Simulation summary

Calculations on CaIn2P2 (R-3m, rhombohedral) with r²SCAN for the defects, against the other code's G0W0 band edges yield a p-type doping limit above the G0W0 VBM of -0.79 eV and an E_CBM(G0W0) − E_F at the n-type doping limit of -0.22 eV.